First-principles data

## an α-In2Se3-type monolayer of In2S3 at the transition state of uniform reversal with its dipole like the polar form's, the polar form is taken with its fourfold metal below and sixfold above, in an applied vertical field D/ε0, positive upward, atoms held fixed
DFT-LDA results
remark: not checked against measurements
ΔE relative to the polar state at 2 V/nm: -11.33 meV per 5-atom cell